According to PET-OMAD-S+D3(BJ) (machine-learned potential), PbZn4Te5 (R3m) (remark: without LO-TO splitting) has a top zone-centre optical mode of 199 cm-1.
According to Stillinger-Weber (force field), orthorhombic CdHg₂Se₃ (Imm2) (remark: without LO-TO splitting) has a top zone-centre optical mode of 240 cm-1.